Computed values

PBE run on PbMgCdSn2S5 (space group Fmm2, #42), I4mm atomic arrangement with 0% mixed pairs finished: energy relative to the I4mm order with 40% unlike pairs = 6.297 meV/atom